Formula & System & Functional & Remark & Defect level (+1/0) measured from the valence band edge of monoclinic HfO$_{2}$ [eV] \\
\hline
complex of one oxygen vacancy and 2 fluorine atoms near the m-HfO$_{2}$(001)/a-SiO$_{2}$ interface & located in the monoclinic-phase HfO$_{2}$, 0.7 Å off interface #1 & HISS & one site in one model; a metastable level in HSE06; the same calculation in HSE06 missed its lab check & 1.80 \\